Calculated properties

Mn₂CoGa in Imm2, orthorhombic | r²SCAN | bulk modulus 115 GPa
Nb₂CoGa₃ in P6₃/mmc, hexagonal | r²SCAN | bulk modulus 173 GPa
MgGeO₃ in Pbca, orthorhombic | r²SCAN | bulk modulus 118 GPa; vs experiment: MgGeO3 (ilmenite, R-3): bulk modulus 195 GPa (powder, isothermal, diamond anvil cell XRD)
Y2Te in I4/mmm | PBEsol | bulk modulus 65 GPa
LuYO₃ in P6₃/mmc, hexagonal | r²SCAN | bulk modulus 152 GPa
SrZnAs₂O₇ in P2₁/c, monoclinic | r²SCAN | bulk modulus 62 GPa
Dy₃Pd₂In₃ in Cmcm, orthorhombic | r2SCAN+rVV10 | bulk modulus 86 GPa
Sc3Rh7P4 in C2/m | r2SCAN+rVV10 | bulk modulus 201 GPa